Simulation summary

crystal & symmetry & system & functional & remark & result & measured \\
\hline
Au$_{5}$Ag & P4/mmm, No. 123 & - & DFT-r2SCAN & without LO-TO splitting & highest Γ-point phonon frequency 149 1/cm & - \\
columbite TiO$_{2}$ & - & -1% biaxial strain in the (001) plane & Buckingham (force field) & - & E$_{strained}$ − E$_{unstrained}$ 2.570 meV per atom; avg. in-plane stress (+ = tension) -4.204 GPa & - \\
In$_{3}$Se & R$\bar{3}$m, No. 166 & - & DFT-PBEsol & - & cell volume per atom 26 A^3/atom & - \\
ScIrPdIn & I-4m2 & - & DFT (LDA) & - & E$_{f}$ -0.8 eV per atom & - \\
ZrNb & Imma, No. 74 & - & PBEsol+DMFT & - & largest persistent d-electron local moment in the paramagnet 0.184 μB; largest equal-time local magnetic moment of any d shell 1.773 μB; quasiparticle mass renormalization 1.076 & - \\
CdZnSSe & P-6m2 & - & DFT-PBEsol & - & min. optical phonon freq. at Γ (imag. as negative) 10.67 1/cm & - \\
KBiSTe & R3m, No. 160 & - & DD-RSH-CAM & - & calculated smallest valence-to-conduction band gap at the same k-point 2.190 eV & - \\
K$_{2}$SeS & P6$_{3}$mc, No. 186 & - & PET-OMAD-S (machine-learned potential) & - & transverse acoustic velocity v$_{T}$ in polycrystalline form 1.925 km s⁻¹; Debye temperature derived from elastic moduli 203.1 K & - \\
Ga$_{3}$P$_{2}$As & Pmm2, No. 25 & on the lattice of In3P2As & AM05 & - & calculated energy band gap 0.0 eV & - \\
SrTaP$_{2}$O$_{8}$ & C2/m, No. 12 & -1% biaxial strain in the (001) plane & DFT-r2SCAN & - & min. optical phonon freq. at Γ (imag. as negative) 29.06 1/cm & - \\
Ru3Rh2Al5 & P2/m & - & DFT-PBEsol & - & min. optical phonon freq. at Γ (imag. as negative) 134.6 1/cm; electron-phonon coupling strength λ 0.247; electron mean free path (EMFP) at 300 K 13.46 nm & - \\
Rh$_{7}$Ga & Fm$\bar{3}$m, No. 225 & +2.4% uniaxial strain along [001] & DFT-r2SCAN & - & cell volume per atom 14 A^3/atom & - \\
CuAgCdSnSSe$_{3}$ & P1, No. 1 & - & DFT (LDA) & doubtful: it includes the strain energy of another functional's geometry & E$_{f}$ -0.3 eV per atom & - \\
SrCd$_{3}$C$_{4}$N$_{8}$ & R$\bar{3}$m, No. 166 & - & DFT-r2SCAN & - & electron effective mass m* 0.62 m₀ & - \\
Ru2HfGe2 & I4/mmm & - & HSE12s & - & calculated energy band gap 0.0 eV & - \\
MgCd$_{3}$Te$_{4}$ & Amm2, No. 38 & - & DFT-HSE06 & - & calculated energy band gap 1.9 eV & - \\
C$_{4}$F$_{12}$P$_{2}$ & P$\bar{1}$, No. 2 & - & HSE06+D3(BJ) & without LO-TO splitting & highest Γ-point phonon frequency 1232 1/cm & - \\
CaLaRhCu & Amm2, No. 38 & - & DFT-r2SCAN & - & min. optical phonon freq. at Γ (imag. as negative) 71.51 1/cm & - \\
Pb$_{2}$Zn$_{3}$S$_{2}$Se$_{3}$ & R3m, No. 160 & - & r2SCAN+rVV10 & - & E$_{f}$ -0.6 eV per atom & - \\
Sc$_{7}$InN$_{8}$ & I4/mmm, No. 139 & - & DFT-PBEsol & - & elastic constant C$_{44}$ 160.0 GPa; isotropic Poisson ratio (VRH) 0.206; polycrystalline longitudinal sound velocity 9.100 km s⁻¹; transverse acoustic velocity v$_{T}$ in polycrystalline form 5.535 km s⁻¹; Debye temperature derived from elastic moduli 810.6 K & - \\
BaRuRhP$_{2}$ & I$\bar{4}$m2, No. 119 & - & AM05 & - & cell volume per atom 19 A^3/atom & - \\
Sr$_{2}$H$_{3}$Br & P$\bar{3}$m1, No. 164 & - & DFT-PBEsol & - & K$_{0}$ 39 GPa & - \\
corundum-type V$_{2}$O$_{3}$ & - & - & r2SCAN+rVV10 & - & E$_{f}$ -2.7 eV per atom & formation enthalpy -290 kcal/mol, or -2.515 eV/atom (298 K) \\
θ-Al2O3 & C2/m & +2% biaxial strain in the (001) plane & DFT-HSE06 & - & calculated energy band gap 6.3 eV & unstrained Al2O3 (θ, C2/m): band gap 7.4 eV \\
TaFeAuAl & F-43m & - & DFT-r2SCAN & not the ground state & cell volume per atom 15 A^3/atom & - \\
TiWPtAl$_{3}$ & Amm2, No. 38 & - & DFT-r2SCAN & - & unit-cell parameter a 4.195 Å; unit cell dimension b 3.639 Å; c-axis lattice parameter 11.82 Å; density 9.343 g/cc; mean nearest-neighbour distance 2.630 Å; shortest W–neighbor distance in the first coordination shell 2.619 Å & - \\
NaSrRhF6 & P312 & - & PET-MAD-S 1.6 (machine-learned potential) & - & min. optical phonon freq. at Γ (imag. as negative) 50.23 1/cm & - \\
AuSnSb & F$\bar{4}$3m, No. 216 & - & MS-B86bl & - & E$_{f}$ -0.1 eV per atom & - \\
CdSiF$_{6}$ & R$\bar{3}$, No. 148 & on the lattice of HgSiF6 & DFT-PBEsol & without LO-TO splitting & highest Γ-point phonon frequency 688 1/cm & - \\
NiAu$_{3}$In$_{8}$ & Pm$\bar{3}$m, No. 221 & - & DFT-r2SCAN & doubtful & enthalpy of mixing ΔH$_{mix}$ from the Fm$\bar{3}$m end members AuIn$_{2}$ and NiIn$_{2}$ -1.129 meV per atom & - \\
LaScPd$_{2}$Ga$_{2}$ & P$\bar{3}$m1, No. 164 & - & DFT (LDA) & - & near-Fermi-level density of states (DOS, window half-width ≈ 0.2 eV) 0.731 states/eV per atom & - \\
MoC & Cmcm & at 8 GPa & DFT-PBEsol & - & min. optical phonon freq. at Γ (imag. as negative) 137.5 1/cm & - \\